Simulation summary

Ta2WAlC2 [P3m1], neutral W vacancy (6-fold site), 48-atom cell by r2SCAN => DOS within ~0.4 eV of EF 0.258 states/eV per atom
Co3AuN [No. 221] by HSE06 => DOS within ~0.4 eV of EF 0.234 states/eV per atom, near-EF spin polarization -53.52 %, largest atomic spin magnetic moment 1.854 μ_B
GeSi6C [No. 160] by PBEsol => DOS within ~0.4 eV of EF 0.077 states/eV per atom
BaPtAl6 [No. 123], neutral hydrogen interstitial defect (H_i), 32-atom host supercell by SCAN => DOS within ~0.4 eV of EF 0.284 states/eV per atom
HfNb2VC4 [No. 139], neutral hafnium vacancy (Vac_Hf), 32-atom host supercell by HSE06 => DOS within ~0.4 eV of EF 0.267 states/eV per atom
HfTiZn2 [No. 225] by HSEsol => DOS within ~0.4 eV of EF 0.351 states/eV per atom
Ba2SrMnO6 [Fm-3m] by r2SCAN => DOS within ~0.4 eV of EF 0.742 states/eV per atom, near-EF spin polarization 81.49 %, largest atomic spin magnetic moment 2.053 μ_B
Hf3ZrSi8 [No. 8] by r2SCAN => DOS within ~0.4 eV of EF 0.268 states/eV per atom, G_VRH 99.20 GPa, E_VRH 238.3 GPa, enthalpy of mixing ΔH_mix from the Cmcm end members HfSi2 and ZrSi2 -0.011 meV/atom, ν (Hill average) 0.201, polycrystalline longitudinal elastic wave velocity vl 6.063 km/s
D022 niobium trialuminide, magnesium-on-niobium substitution (MgNb), 1 out of 9 by r2SCAN => DOS within ~0.4 eV of EF 0.189 states/eV per atom
PtNiCu2 [I4/mmm] by HISS => DOS within ~0.4 eV of EF 0.427 states/eV per atom
Ni3GeS2Se2 [C2] by BEEF-vdW => DOS within ~0.4 eV of EF 0.795 states/eV per atom
Ta4V5WC5 [No. 156] by r2SCAN => DOS within ~0.4 eV of EF 0.408 states/eV per atom
WMoPt2 [No. 6], tantalum-on-molybdenum substitution (TaMo) (next to 2 Mo, 8 Pt and 2 W), 1 out of 8 by r2SCAN => DOS within ~0.4 eV of EF 0.738 states/eV per atom
Fe3PdNi4 [No. 51], cobalt-on-iron substitution (CoFe) (site 3 of 3), 1 out of 12 by r2SCAN => DOS within ~0.4 eV of EF 0.661 states/eV per atom, near-EF spin polarization -58.77 %, total spin moment ms of the cell 47.18 μ_B, largest atomic spin magnetic moment 3.193 μ_B
IrBiO₄ [P1̄, triclinic], neutral antisite Ir on the Bi sublattice, cell size N_atoms = 36 by r2SCAN+SOC => DOS within ~0.4 eV of EF 0.474 states/eV per atom
Rh2Zn4GeSi [No. 187], platinum-on-rhodium substitution (PtRh) (next to 3 Ge and 8 Zn), 1 out of 8 by PBEsol => DOS within ~0.4 eV of EF 0.186 states/eV per atom
Mo7RuN8 [No. 156] by MS-B86bl => DOS within ~0.4 eV of EF 0.359 states/eV per atom
Zr4SiC2 [P21/m], neutral Si vacancy, 28-atom cell by HSE06 => DOS within ~0.4 eV of EF 0.416 states/eV per atom
alpha-Ta2C [P-3m1], Lu substituting for Ta, 1 in 18 by MS0 => DOS within ~0.4 eV of EF 0.377 states/eV per atom
TiNb3MoNi [No. 139] by HSEsol => DOS within ~0.4 eV of EF 0.683 states/eV per atom
La5P4Sb [No. 12] by r2SCAN+SOC => DOS within ~0.4 eV of EF 0.126 states/eV per atom
Ti2WCuAl8 [No. 38], germanium-on-aluminum substitution (GeAl) (next to 6 Al, 2 Cu, 2 Ti and 2 W), 1 out of 24 by r2SCAN+SOC => DOS within ~0.4 eV of EF 0.414 states/eV per atom
Ni2As [No. 225], gallium-on-arsenic substitution (GaAs), 25% Ga-doped by revTPSS => DOS within ~0.4 eV of EF 0.700 states/eV per atom
La2Pt3NiIn2 [No. 156], neutral indium vacancy (VIn) (next to 6 Pt), 32-atom host supercell by r2SCAN => DOS within ~0.4 eV of EF 0.506 states/eV per atom
Sc2Hf3Zr3N8 [Fmmm] by LAK => DOS within ~0.4 eV of EF 0.282 states/eV per atom
Mg9LaGa3 [No. 2], indium-on-magnesium substitution (InMg) (12-fold site), 1 out of 18 by PBEsol => DOS within ~0.4 eV of EF 0.416 states/eV per atom
Ti13Nb3 [No. 38], tantalum-on-titanium substitution (TaTi) (site 1 of 7), 1 out of 26 by HSE06 => DOS within ~0.4 eV of EF 0.780 states/eV per atom
Mo2Ir3Rh3 [No. 187], neutral molybdenum vacancy (VMo) (site 2 of 2), 24-atom host supercell by HISS => DOS within ~0.4 eV of EF 0.440 states/eV per atom
LuFe4Cu3O12 [Im-3], Hg substituting for Cu, 1 in 6 by PBEsol (remark: doubtful: the cells may be in different spin or electronic states, so their differences needn't come from the stated change) => DOS within ~0.4 eV of EF 0.620 states/eV per atom, near-EF spin polarization -25.68 %, total spin moment ms of the cell 17.61 μ_B, largest atomic spin magnetic moment 1.929 μ_B
TiNbCo2Cu [No. 26] by SOGGA => DOS within ~0.4 eV of EF 0.860 states/eV per atom
RhCuAl2 [No. 225], neutral copper antisite on the aluminum site (CuAl), 32-atom host supercell by r2SCAN => DOS within ~0.4 eV of EF 0.353 states/eV per atom
Ru3CuAl4 [No. 47] by HSEsol => DOS within ~0.4 eV of EF 0.174 states/eV per atom